Simulation summary

We ran HSE06 on r2SCAN geometries on an In atom (neighbours O at 2.01, 2.11, 2.12, 2.14 and 2.21 Å; nearest metal In at 3.15 Å; 5.15 Å from the defect) at an O vacancy (charge +1; the missing O was bonded to 1 In and 2 Zn; nearest metals Zn at 1.8 Å, In at 2.0 Å, Zn at 2.3 Å, In at 3.1 Å and In at 3.6 Å) in amorphous In-Zn oxide (In:Zn = 5:1) (remark: a learned potential made the glass; it may ionize in a larger cell; this form is never the stable one in HSE06) and found that its net s spin on the atom (in its PAW sphere) is 0.002 electrons, its net p spin on the atom (in its PAW sphere) is 0.002 electrons and its net d spin on the atom (in its PAW sphere) is 0.001 electrons. When an O atom (neighbours Ga at 1.83 Å (which has 4 O), Ga at 1.84 Å (3 O), Zn at 2.07 Å (5 O); 3.01 Å from the defect) at an O vacancy (charge +1; the missing O was bonded to 3 Ga; nearest metals Ga at 1.8 Å, Ga at 1.8 Å, Ga at 2.6 Å, Ga at 3.5 Å and Ga at 3.5 Å) in amorphous Ga-Zn oxide (Ga:Zn = 2:1) is calculated with DFT (r2SCAN) (remark: a learned potential made the glass; this form is never the stable one in HSE06), the net s spin on the atom (in its PAW sphere) is 0.006 electrons and the net p spin on the atom (in its PAW sphere) is 0.054 electrons. When a Ga atom (neighbours O at 1.81, 1.83 and 1.86 Å; nearest metal Ga at 2.76 Å; 1.86 Å from the defect) at an O vacancy (charge +1; the missing O was bonded to 3 Ga; nearest metals Ga at 1.5 Å, Ga at 1.9 Å, Ga at 2.2 Å, Ga at 3.2 Å and Ga at 3.6 Å) in amorphous Ga-Zn oxide (Ga:Zn = 5:1) is calculated with DFT (r2SCAN) (remark: a learned potential made the glass; this form is never the stable one in HSE06), the net s spin on the atom (in its PAW sphere) is 0.050 electrons, the net p spin on the atom (in its PAW sphere) is 0.077 electrons and the net d spin on the atom (in its PAW sphere) is 0.017 electrons. When a Zn atom (neighbours O at 1.96, 1.99, 2.00 and 2.02 Å; nearest metal Ga at 2.94 Å; 4.1 Å from the defect) at interstitial H (charge 0; as H on metal; nearest metals Zn at 1.7 Å, Zn at 1.7 Å, Zn at 2.4 Å, Ga at 3.0 Å and Ga at 3.3 Å) in amorphous Ga-Zn-O with Ga:Zn = 1:5 is calculated with DFT (r2SCAN) (remark: a learned potential made the glass; this form is never the stable one in HSE06), the net s spin on the atom (in its PAW sphere) is -0.002 electrons, the net p spin on the atom (in its PAW sphere) is 0.001 electrons and the net d spin on the atom (in its PAW sphere) is 0.007 electrons.